We ran DFT (PBEsol) on WCuPtNi (I-4m2) and found that its volume is 13.0 Å³ per atom.

We ran MACE-MPA-0 (machine-learned potential) on orthorhombic ordered Sr$_{0.75}$Ca$_{0.25}$S (Cmmm) and found that its volume is 26.7 Å³ per atom.